A surface Ru atom (bonded to 9 Ru, and to Cl of the adsorbate; 1.2 Å below the adsorbate-free surface's top heavy atom; one of 2 alike) beside the adsorbed product of the step MoO2Cl2 → MoO2Cl* + Cl* on Ru(0001), with a quarter layer of O in hcp hollows (2×2) (coverage 0.99 per nm²) was studied in RPBE ΔSCF on r2SCAN+rVV10 geometries (remark: its lab check passed, but had no case like this; the product may have lower forms), where its Fermi-referenced Ru 3d5/2 XPS binding energy calibrated to a single measured peak equals 279.59 eV and its Ru 3d5/2 core-level shift with respect to the substrate line equals -0.40 eV.